Task: estimate the PET-OMat-S (machine-learned potential) result for Ti6SeS5 [P-6m2].
Answer: elastic constant C44 150.5 GPa, Poisson's ratio (Hill average) 0.208, longitudinal speed of sound in a polycrystal 7.394 km/s, transverse speed of sound in a polycrystal 4.491 km/s and elastic Debye temperature 596.8 K